Computed values

| compound | system | method | remark | result |
|---|---|---|---|---|
| the 180° domain wall on (010) in polar orthorhombic (Pca21) Hf0.5Zr0.5O2 | with the tetragonal pattern reversed and the polar layers shifted by half a cell, cations ordered in planes that alternate along a | DFT-PBEsol | not checked against measurements | domain wall energy 352.3 mJ/m²; ΔP across the domain wall with O confined to its cation tetrahedron 109.0 μC cm⁻² |
| the 180° domain wall on (11-20) in wurtzite Al0.167Ga0.833N | the armchair inversion boundary, one random arrangement of 240 sites | PBEsol on r2SCAN+rVV10 geometries | not checked against measurements | domain wall energy 357 mJ/m²; mean areal energy barrier for flat-wall motion over one step 313 mJ/m² |
| (100) 180° domain wall in orthorhombic Pca21 HfO₂ | with the tetragonal pattern reversed and the polar layers in register, at +1% biaxial strain across the polar axis | HSE06 on r2SCAN+rVV10 geometries | not checked against measurements | domain wall energy 364.6 mJ/m²; domain-wall migration barrier for a one-step move of the whole wall, oxygen crossing the cation plane 23.3 mJ/m² |
| 180° ferroelectric domain wall lying in the (213̄0) plane of wurtzite AlN | IDB* with kinks 2.5 u.c. apart, migration step = shift of the existing kinks, +2% biaxial strain ⊥ c | DFT-PBEsol | not checked against measurements | domain wall energy 257.5 mJ/m²; energy barrier for domain-wall motion by one step, per unit area 145.8 mJ/m²; difference in polarization between the domains on either side of the wall 247.8 μC cm⁻² |